First-principles data

formula	symmetry	system	theory	remark	me* [m_0]
InGa2Al3As6	No. 156	+1.6% uniaxial strain along [11-20], other dimensions held	DFT-HSE06	-	0.17
Al2In4SbPAs4	No. 8	-	DFT-PBEsol	doubtful: the gap is so narrow that the bands may be inverted	0.03
n-butane (C4H10)	-	at 3 GPa	GLLB-SC	doubtful	1.71
ZnN6	No. 5	+1.6% biaxial strain in the (010) plane	DFT-HSE06	doubtful	1.44
SrPbHf2O6	No. 123	-	rev-vdW-DF2	doubtful	0.47
Ba2GaO3Br	No. 129	-	DFT-PBEsol	-	0.34
C2H6Cl2SO	No. 4	-	rVV10	doubtful	3.38
Mg3HgSe4	No. 25	-	DFT-PBEsol	-	0.15
Pb2ZnS2Se	No. 36	-1.5% biaxial strain in the (001) plane, other dimensions held	WC	-	0.36
H8Zn3P2O12	No. 14	-	r²SCAN+rVV10	-	0.43
ilmenite CdSnO3	R-3	-2.4% uniaxial strain along [1-100]	DFT-PBEsol	-	0.17
MgAl2O4	No. 160	-1.2% uniaxial strain along [11-20]	HSEsol	-	0.43